At the LAK level, cubic Nb3 Ta1 (space group Fm-3m) (remark: doubtful: it includes the strain energy of another functional's geometry) shows a mixing energy relative to Nb and Ta in the Im-3m structure of 4.449 meV atom⁻¹.